At the PBEsol level, ZrTi2Al4 [I4/mmm] shows a bulk modulus B_0 of 117 GPa.

At the r2SCAN level, ScSbSe [I4/mmm] (cell parameters taken from ScAsSe) shows a lowest zone-centre optic mode frequency (negative when imaginary) of -44.19 cm^-1.